SevenNet-l3i5 (machine-learned potential) run on GaTaC2 (space group P6_3mc) finished: lowest optical phonon at the zone centre (negative if imaginary) = 69.81 cm⁻¹
DFT-PBEsol run on InGa2B3As2P4 (space group P1) (remark: doubtful: the gap is so narrow that the bands may be crossed or inverted) finished: calculated smallest direct gap = 0.607 eV